DFT results

[rev-vdW-DF2//r2SCAN+rVV10] initially uncovered monoclinic-phase HfO2 (-111) facet following adsorption of 6.9 HCl per square nanometre, reaction HCl(g) → HCl(surface, split or whole), A = 1.31 nm² per surface cell (remark: not checked against measurements; a rebuilt layer, which a real surface needn't reach): mean ΔE_rxn from 5.3 nm⁻² up to this coverage = -0.56 eV
[HSE06] α-quartz SiO2 (space group P3221), interstitial B, net spin 0 μB at charge +1 and 1 μB at charge 0, in a metastable form at charge +1 (remark: one charge is never the lowest (negative U); such barriers missed their lab check, and real ones can be far lower): Marcus-theory energy barrier to electron capture, initial charge +1 = 0.36 eV, non-radiative hole-capture barrier by Marcus theory, starting from charge state 0 = 1.42 eV
[HSE06 (partly with r2SCAN force constants) + T-matrix and Boltzmann transport] 4H-silicon carbide (space group P63mc), C-site Ti (TiC), 4H, Ti_C(h), off-center and interstitial-plus-vacancy-like, charge +1, 1 unpaired electron, [Ti_C] = 1e20 cm⁻³, free-carrier scattering not included, direction-averaged value (remark: the same calculation in r2SCAN missed its lab check on dopants that give free carriers; the defect's scattering is probably a little low; leaves out scattering by the defect's spin or reorientation; from a small supercell, whose images affect the defect strongly): LTC at room temperature with the defect modelled solely by changes in interatomic force constants = 194 W/m-K
[ωB97M-V/SMD//B3LYP-D4] third activated complex of the reaction in which H3PO4 splits the yttrium–oxygen bond of YF2(H2O)-OY(OH)2(H2O) (a cluster mimicking Y2O3) in aqueous solution, 3 further explicit waters, etchant at 1 mol/L, a path on which the metal first binds the new group; at this point: Y-O breaks: bond order (Wiberg) of the Y–O linkage to the departing fragment = 0.09, intrinsic atomic orbital (IAO) charge on the Y center = 1.48 e, IAO atomic charge on the departing O atom = -0.84 e
[r2SCAN on r2SCAN+rVV10 geometries] bare Pt(111), F atom (in FN; bonded to N) of reacted NF3 (split into FN (on Pt) and 2 × F (on Pt)), coverage 0.94 per nm² (remark: other products may be lower): atoms-in-molecules (AIM) charge on F in the ground state = -0.29 e, net Bader charge of the core-ionized fluorine atom, core-hole charge included = 0.14 e, gain in QTAIM electron population of the adsorbate due to the core hole (exaggerates the charge transfer) = 0.82
[HSE06] beta-silicon nitride (space group P63/m), interstitial Ir (Ir_i), charge +1, spin 1, about S6 symmetry, nucleus: Si with 4 N at 1.72 to 1.76 Å, 3.47 Å from the atom with the most spin, mean of 6 alike (remark: the isotropic part lacks core polarization): smallest-magnitude principal value of the ²⁹Si hyperfine tensor = 1.22 MHz, intermediate-magnitude principal value of the ²⁹Si hyperfine tensor = 1.98 MHz, ²⁹Si HF tensor principal value Aii (largest in magnitude) = 2.29 MHz
[HSE06//r2SCAN+rVV10] rearranged form of fluorinated α-Al2O3(1-102), with terminal F and bridging F, after adsorbing 1.6 HF per nm², reaction HF(g) → HF(surface, split or whole), 1.22 nm² cell (remark: not checked against measurements; a rebuilt layer, which a real surface needn't reach): integral reaction energy at this coverage, averaged from zero coverage = -1.24 eV, mean ΔE_rxn from 0.8 nm⁻² up to this coverage = -2.39 eV
[r2SCAN on HSE06 geometries] monoclinic zirconium oxide (space group P21/c), Sr–Ta defect pair (SrZr–TaZr), charge 0, spin 1/2, about C1 symmetry, nucleus: Ta with 7 O at 1.86 to 2.26 Å, part of the defect, 3.92 Å from the atom with the most spin (remark: transition-metal guests' couplings missed their lab check; this charge is never the stable one; the isotropic part lacks core polarization; in a test radical the isotropic part was over 25% off the all-electron value): anisotropic hf constant b(¹⁸¹Ta) (defined by A∥ = a + 2b) = 0.10 MHz
[DD-PBE0 on HSE06 geometries] rutile titania, Mg–Mg defect pair (MgTi–MgTi), charge -1, spin 1/2, about C1 symmetry, nucleus: O with 3 Ti at 1.91 to 2.05 Å, 2.94 Å from the atom with the most spin (remark: this charge is never the stable one): ¹⁷O hyperfine coupling (Axx + Ayy + Azz)/3 = -3.52 MHz, ¹⁷O dipolar hyperfine coupling T (A∥ = a_iso + 2T) = -5.47 MHz, ¹⁷O quadrupole coupling constant = 1.78 MHz, net unpaired spin inside the atomic Voronoi polyhedron = 0.031 electrons
[LDA] perovskite CaTiO3 with 1 Na for Ca and 1 Nb for Ti in 8 formula units, one quasi-random cell, stress-free, space group P1, pseudocubic axes a ≤ b ≤ c (remark: not checked against measurements; the perovskite cell's tilts and polarity may come from its cation order; the cell is polar, so this may be a frozen ferroelectric's response; includes local shifts around the defects): ionic polarisation using formal charges = 9.2 μC cm⁻²
[HSE06 on r2SCAN+rVV10 geometries] antipolar o-Hf0.5Zr0.5O2 (Pbca) with 6.25% Na cation substitution compensated by 4.69% vacancies on the O sublattice, cell and ions relaxed to zero stress, single Hf15Zr15Na2O61 SQS cell (remark: not checked against measurements): relative energy (polar Pca2_1 phase = 0) = -20.6 meV per formula unit
[r²SCAN] zinc-blende gallium(III) arsenide (space group F-43m), Ga–H defect pair (Ga_As–H_i), charge -1, Cs symmetry, atom: the defect's H, with 2 Ga as neighbours (remark: the cell may be too small): largest eigenvalue of the on-site force-constant matrix (all other atoms held fixed) = 13.2 eV/Å², middle eigenvalue of the on-site force-constant matrix with all other atoms held fixed = 3.10 eV/Å², on-site force constant along the softest direction (all other atoms fixed) = 0.54 eV/Å², decrease in harmonic zero-point energy on replacing hydrogen with deuterium = 57 meV
[r2SCAN on r2SCAN+rVV10 geometries] a free-standing (101) film of 8 cation layers cut from polar orthorhombic (Pca21) Hf0.5Zr0.5O2, polar axis c, Hf and Zr in alternate planes, with 1 × (F⁻ added on the positive face and H⁺ added on the negative face) per 37 Å² cell (remark: not checked against measurements; the bare film is only metastable): HF uptake energy of the bare film, normalised to the number of charge pairs placed on its faces (negative if favourable) = -3.691 eV
[r2SCAN+rVV10//rev-vdW-DF2] Ni(acac)2 adsorbed on Ni/Si-terminated NiSi(010) (axes b < a < c), acac: acetylacetonate (remark: the same calculation in rev-vdW-DF2 missed its lab check): ΔE_ads (negative for stable adsorption) = -4.14 eV, energy of formation from Ni(s), CH4(g), H2O(g) and H2(g) = 8.27 eV
[HISS] hydrogen interstitial defect in a-In-Mg-O, In/Mg = 5/1, EF at the CBM, referenced to ½H2 (remark: a learned potential made the glass; not checked against measurements; some of its traps are shallow in r2SCAN, and may ionise in a larger cell): σ(E_f) over sites, q = -1 = 0.38 eV
[r2SCAN ΔSCF on r2SCAN+rVV10 geometries] H_fcc/Ru(0001) at θ_H = 1, C atom (in C8H23N2Si; bonded to 3 H and C; 4.0 Å above the adsorbate-free surface's top heavy atom; one of 2 alike) of reacted SiH2(NEt2)2 (turned into C8H23N2Si (with H from the slab, on Ru)), 0.63 nm⁻² coverage (remark: its lab check passed, but had no case like this; other products may be lower; the hole is probably overscreened in this small cell): C 1s binding energy (referenced to the Fermi level, calibrated to one measured line) = 285.79 eV